First-principles data

| Compound | Space group | Theory | Result |
|---|---|---|---|
| PuNbO4 | C2/c | DFT-r2SCAN | unsigned on-site spin magnetic moment (Pu, w/ SOC) 4.23 Bohr magnetons |
| tetragonal TlVCl4 | #141 | r2SCAN+U+rVV10 | unsigned on-site spin magnetic moment (V, w/ SOC) 1.66 Bohr magnetons |
| tetragonal PbCuF4 | #140 | r2SCAN+U | unsigned on-site spin magnetic moment (Cu, w/ SOC) 0.78 Bohr magnetons |
| cubic MgTaNiIr | #216 | DFT-r2SCAN | unsigned on-site spin magnetic moment (Ni, w/ SOC) 0.73 Bohr magnetons |
| cubic Ac4Cu3MnO12 | #229 | r2SCAN+U | unsigned on-site spin magnetic moment (Cu, w/ SOC) 0.69 Bohr magnetons; unsigned on-site spin magnetic moment (Mn, w/ SOC) 2.80 Bohr magnetons |
| monoclinic Fr2MnI4 | #11 | r2SCAN+U+rVV10 | unsigned on-site spin magnetic moment (Mn, w/ SOC) 4.49 Bohr magnetons |
| monoclinic K3AmF7 | #8 | DFT-r2SCAN | unsigned on-site spin magnetic moment (Am, w/ SOC) 4.34 Bohr magnetons; total spin moment (SOC included) 4.83 μB per formula unit |
| orthorhombic Ni2IrB | #63 | DFT-r2SCAN | unsigned on-site spin magnetic moment (Ni, w/ SOC) 0.19 Bohr magnetons; unsigned on-site spin magnetic moment (Ir, w/ SOC) 0.15 Bohr magnetons; total spin moment (SOC included) 0.52 μB per formula unit |
| orthorhombic LaEuPt2 | #38 | DFT-r2SCAN | unsigned on-site spin magnetic moment (Eu, w/ SOC) 6.67 Bohr magnetons; total spin moment (SOC included) 7.01 μB per formula unit |
| monoclinic Ni3TeO6 (nickel orthotellurate) | #14 | r2SCAN+U | unsigned on-site spin magnetic moment (Ni, w/ SOC) 1.68 Bohr magnetons |
| monoclinic Gd5As2O10I | #12 | DFT-r2SCAN | unsigned on-site spin magnetic moment (Gd, w/ SOC) 6.83 Bohr magnetons |
| orthorhombic La5In2Sn2 | #64 | DFT-r2SCAN | unsigned on-site spin magnetic moment (La, w/ SOC) 0.11 Bohr magnetons; total spin moment (SOC included) 1.43 μB per formula unit |
| triclinic CoTa3(PO4)6 | #1 | r2SCAN+U | unsigned on-site spin magnetic moment (Co, w/ SOC) 3.14 Bohr magnetons; total spin moment (SOC included) 4.00 μB per formula unit |
| hexagonal HfFe3B2 | #191 | DFT-r2SCAN | unsigned on-site spin magnetic moment (Hf, w/ SOC) 0.25 Bohr magnetons; unsigned on-site spin magnetic moment (Fe, w/ SOC) 1.68 Bohr magnetons; total spin moment (SOC included) 4.37 μB per formula unit |
| monoclinic Cm2Br5 | #11 | r2SCAN+rVV10 | magnitude of the Cm spin magnetic moment with spin-orbit coupling 6.77 Bohr magnetons |
| AuCr2Se4 | Fd-3m | DFT-r2SCAN | unsigned on-site spin magnetic moment (Cr, w/ SOC) 2.90 Bohr magnetons; unsigned on-site spin magnetic moment (Se, w/ SOC) 0.16 Bohr magnetons; total spin moment (SOC included) 5.42 μB per formula unit |
| cubic Ta6FeAl | #200 | DFT-r2SCAN | unsigned on-site spin magnetic moment (Fe, w/ SOC) 2.24 Bohr magnetons |
| tetragonal Ti2CrIr2AuAl2 | #115 | DFT-r2SCAN | unsigned on-site spin magnetic moment (Ti, w/ SOC) 0.26 Bohr magnetons; unsigned on-site spin magnetic moment (Cr, w/ SOC) 1.64 Bohr magnetons; total spin moment (SOC included) 1.15 μB per formula unit |
| triclinic MnHfV2O6 | #1 | r2SCAN+U | unsigned on-site spin magnetic moment (Mn, w/ SOC) 4.15 Bohr magnetons; unsigned on-site spin magnetic moment (V, w/ SOC) 1.51 Bohr magnetons; total spin moment (SOC included) 1.00 μB per formula unit |
| orthorhombic Ba4GdSbO8 | #65 | DFT-r2SCAN | unsigned on-site spin magnetic moment (Gd, w/ SOC) 6.80 Bohr magnetons; total spin moment (SOC included) 6.97 μB per formula unit |
| trigonal BiMn2O6 | #162 | r2SCAN+U | unsigned on-site spin magnetic moment (Mn, w/ SOC) 2.56 Bohr magnetons |
| Eu5Pt2 | C2/c | DFT-r2SCAN | unsigned on-site spin magnetic moment (Eu, w/ SOC) 6.81 Bohr magnetons; total spin moment (SOC included) 36.22 μB per formula unit |
| monoclinic Na2NpTe3 | #12 | r2SCAN+rVV10 | unsigned on-site spin magnetic moment (Np, w/ SOC) 3.09 Bohr magnetons |
| tetragonal WMo14Cr | #123 | DFT-r2SCAN | unsigned on-site spin magnetic moment (Mo, w/ SOC) 0.14 Bohr magnetons; unsigned on-site spin magnetic moment (Cr, w/ SOC) 1.15 Bohr magnetons; total spin moment (SOC included) 0.57 μB per formula unit |
| cubic TaMn4Ga | #216 | DFT-r2SCAN | unsigned on-site spin magnetic moment (Mn, w/ SOC) 2.30 Bohr magnetons |
| orthorhombic V2Rh3Pt3 | #47 | DFT-r2SCAN | unsigned on-site spin magnetic moment (V, w/ SOC) 1.15 Bohr magnetons; unsigned on-site spin magnetic moment (Rh, w/ SOC) 0.37 Bohr magnetons; total spin moment (SOC included) 1.00 μB per formula unit |
| orthorhombic W5CrIr6 | #71 | DFT-r2SCAN | unsigned on-site spin magnetic moment (Cr, w/ SOC) 2.05 Bohr magnetons |
| InHfIrO6 | P42nm | DFT-r2SCAN | unsigned on-site spin magnetic moment (Ir, w/ SOC) 0.73 Bohr magnetons |
| monoclinic RaNp(PO4)2 | #15 | r2SCAN+U | unsigned on-site spin magnetic moment (Np, w/ SOC) 2.55 Bohr magnetons |
| monoclinic NaPuO(AsO4) | #15 | r2SCAN+U | unsigned on-site spin magnetic moment (Pu, w/ SOC) 3.29 Bohr magnetons; total spin moment (SOC included) 3.84 μB per formula unit |
| Hf2NbFe | P4/mmm | DFT-r2SCAN | unsigned on-site spin magnetic moment (Hf, w/ SOC) 0.15 Bohr magnetons; unsigned on-site spin magnetic moment (Fe, w/ SOC) 1.29 Bohr magnetons; total spin moment (SOC included) 0.54 μB per formula unit |
| monoclinic UOIBr2 | #12 | r2SCAN+rVV10 | unsigned on-site spin magnetic moment (U, w/ SOC) 0.87 Bohr magnetons |